- first intermediate of Si–O bond scission in SiF3-OSiH3 (SiO2 cluster model) by aqueous HF2⁻, 1 further explicit water, etchant at 1 mol/L, associative path; at this point: adduct: ωB97M-V/SMD//B3LYP-D4 Wiberg bond order (WBO) of the silicon–oxygen bond to the leaving group 0.66, IAO net charge q(Si) of the central atom 2.05 e, IAO charge on the leaving O -1.01 e
- the third intermediate in the aqueous cleavage of the Si-O bond of Si(OSiH3)F2-OSiH3 (a cluster model of SiO2) by acid hydrolysis with H3O⁺, 1 further explicit water, etchant at 1 mol/L, associative path; at this point: adduct: ωB97M-V/SMD//B3LYP-D4 Wiberg bond order (WBO) of the silicon–oxygen bond to the leaving group 0.73, IAO net charge q(Si) of the central atom 2.03 e, IAO charge on the leaving O -1.02 e
- the second intermediate in the aqueous cleavage of the Si-O bond of Si(OSiH3)F2-OSiH3 (a cluster model of SiO2) by F⁻, 6 further explicit waters, etchant at 1 mol/L, associative path; at this point: adduct: ωB97M-V/SMD//B3LYP-D4 Wiberg bond order (WBO) of the silicon–oxygen bond to the leaving group 0.55, IAO net charge q(Si) of the central atom 1.92 e, IAO charge on the leaving O -1.01 e
- second transition state for H3PO4-assisted hydrolysis of the Si–O bond in the SiO2 cluster model SiF3-OSiF3 in aqueous solution, 3 further explicit waters, etchant at 1 mol/L, associative path; at this point: 2 H transfers: ωB97M-V/SMD//B3LYP-D4 Wiberg bond order (WBO) of the silicon–oxygen bond to the leaving group 0.61, IAO net charge q(Si) of the central atom 2.04 e, IAO charge on the leaving O -1.02 e
- first transition state in the aqueous cleavage of the Si-O bond of SiF3-OAl(OH)3⁻ (a cluster model of a silicate of Al) by water (helped by H3PO4), 3 further explicit waters, etchant at 1 mol/L, associative path; at this point: Si-O forms and H transfer: ωB97M-V/SMD//B3LYP-D4 Wiberg bond order (WBO) of the silicon–oxygen bond to the leaving group 0.90, IAO net charge q(Si) of the central atom 2.02 e, IAO charge on the leaving O -1.06 e, WBI of the forming Si–O bond 0.26
- fifth transition state in the aqueous cleavage of the Si-O bond of SiF3-OAl(OH)2(H2O) (a cluster model of a silicate of Al) by HF with H3O⁺, 3 further explicit waters, etchant at 1 mol/L, its parts already together, associative path; at this point: Si-O breaks: ωB97M-V/SMD//B3LYP-D4 Wiberg bond order (WBO) of the silicon–oxygen bond to the leaving group 0.06, IAO net charge q(Si) of the central atom 2.04 e, IAO charge on the leaving O -0.97 e
- first intermediate in the aqueous cleavage of the Si-O bond of Si(OH)F2-OSiH3 (a cluster model of SiO2) by acid hydrolysis with H3O⁺, 4 further explicit waters, etchant at 1 mol/L, associative path; at this point: adduct: ωB97M-V/SMD//B3LYP-D4 Wiberg bond order (WBO) of the silicon–oxygen bond to the leaving group 0.70, IAO net charge q(Si) of the central atom 1.99 e, IAO charge on the leaving O -1.03 e
- second intermediate in the aqueous cleavage of the Si-O bond of SiF3-OGa(OH)2(H2O) (a cluster model of a silicate of Ga) by water (helped by H3PO4), 3 further explicit waters, etchant at 1 mol/L, associative path; at this point: adduct: ωB97M-V/SMD//B3LYP-D4 Wiberg bond order (WBO) of the silicon–oxygen bond to the leaving group 0.59, IAO net charge q(Si) of the central atom 2.02 e, IAO charge on the leaving O -0.84 e